fersmite (calcium metaniobate) by HSE → calculated direct gap E_g^dir 5.54 eV, mass density 4.71 g/cm^3, decomposition energy ΔE_d (compound minus competing phases) -34 meV/atom [experiment: density 4.72 g/cm³]
monoclinic ScTe2 [C2/m] by HSE → calculated direct gap E_g^dir 0.74 eV
tetragonal Ag2FeI4 [I-42m] by r2SCANh → calculated direct gap E_g^dir 2.20 eV, mass density 4.93 g/cm^3, decomposition energy ΔE_d (compound minus competing phases) 3 meV/atom
rhombohedral Li7BiO6 [R3] by r2SCANh → calculated direct gap E_g^dir 3.84 eV, mass density 4.35 g/cm^3, decomposition energy ΔE_d (compound minus competing phases) 17 meV/atom